Simulation summary

## Na6Co2O5 in No. 136
the RPA on the spins' coupling (on r2SCAN+U's orbitals) results
E_AFM − E_FM (RPA): -88 meV per magnetic atom

## vanadium phosphorus trisulfide in No. 12
the RPA on the spins' coupling (on r2SCAN+U's orbitals) results
E_AFM − E_FM (RPA): -182 meV per magnetic atom

## BaFe2O3(OH)2·7H2O in No. 2
the RPA on the spins' coupling (on r2SCAN+U's orbitals) results
E_AFM − E_FM (RPA): -251 meV per magnetic atom

## spinel Mn ferrite
the RPA on the spins' coupling (on r2SCAN+U's orbitals) results
E_AFM − E_FM (RPA): -168 meV per magnetic atom
exchange coupling J through a single anion (RPA): -21.0 meV

## Cs2NiFeO4 in C2
the RPA on the spins' coupling (on r2SCAN+U's orbitals) results
E_AFM − E_FM (RPA): -353 meV per magnetic atom

## SrLaFeTcO6 in No. 123
the RPA on the spins' coupling (on r2SCAN+U's orbitals) results
E_AFM − E_FM (RPA): -292 meV per magnetic atom

## AlMoO3 in No. 148
the RPA on the spins' coupling (on r2SCAN+U's orbitals) results
E_AFM − E_FM (RPA): -742 meV per magnetic atom

## Fe2(SO4)2(OH)2·7H2O in No. 1
the RPA on the spins' coupling (on r2SCAN+U's orbitals) results
E_AFM − E_FM (RPA): -43 meV per magnetic atom
exchange coupling J through a single anion (RPA): -21.3 meV